Calculated properties

optB88-vdW//rev-vdW-DF2 gives Ru(EtCp)(dmpd) adsorbed on Ru(0001) (dmpd: 2,4-dimethylpentadienyl) (remark: the same calculation in rev-vdW-DF2 missed its lab check; an adsorbed state has a lower form, perhaps behind a barrier) a binding energy to the surface (negative if bound) of -1.49 eV and a formation energy with Ru(s), CH₄(g) and H₂(g) as reference states of 12.59 eV.
r2SCAN+rVV10 gives HfF₄ on O-terminated TiN(111), with a full O layer occupying the next N layer's sites (adsorbed without dissociation, 1.08/nm²) (remark: not checked against measurements; partly dissociated, with a bond stretched by over 18%; an idealized termination; at best metastable, as a reacted form is lower in r2SCAN+rVV10; a bond of the surface opens) a ΔE_ads (negative means binding) of -1.10 eV.
RPBE-D3//r2SCAN+rVV10 predicts that HBr adsorbed on bare monoclinic HfO2(-111) (coverage 0.76 per nm², intact) (remark: not checked against measurements; at best metastable, as a reacted form is lower in r2SCAN+rVV10) has a ΔE_ads (negative means binding) of -0.36 eV.
r2SCAN+rVV10 gives B₂H₆/α-cristobalite SiO₂(101) with 4.9 Si–CH₃ nm⁻² (adsorbed without dissociation, 0.61/nm²) (remark: not checked against measurements) a ΔE_ads (negative means binding) of -0.20 eV.
RPBE-D3//r2SCAN+rVV10 gives SiH₄ on 1 ML F-capped Si(111) (one F atop each top Si) (adsorbed without dissociation, 0.87/nm²) (remark: not checked against measurements; an idealized termination) a ΔE_ads (negative means binding) of -0.12 eV.
optB88-vdW//rev-vdW-DF2 gives the cyclo-C(CH₂CH₃)CH₂CH₂CHCHCH adsorption structure on Mo(111) (remark: the same calculation in rev-vdW-DF2 missed its lab check) a binding energy to the surface (negative if bound) of -2.48 eV and a formation energy relative to CH₄(g) and H₂(g) of 5.10 eV.
rev-vdW-DF2//r2SCAN+rVV10 predicts that the COS/β-Si₃N₄(0001) adsorption system with site densities of 6.0 per nm² for NH₂ and 6.0 per nm² for NH (adsorbed without dissociation, 0.67/nm²) (remark: not checked against measurements) has a ΔE_ads (negative means binding) of -0.21 eV.
r2SCAN+rVV10 gives adsorbed CF₄ on bare Ta(110) (adsorbed without dissociation, 0.81/nm²) (remark: this method missed its lab check; the program warned about an electronic state) a ΔE_ads (negative means binding) of -0.18 eV.